First-principles data

| compound | symmetry | functional | bulk modulus [GPa] |
|---|---|---|---|
| NbTaLiNaO<sub>6</sub> | #5 | SevenNet-l3i5 (machine-learned potential) | 65 |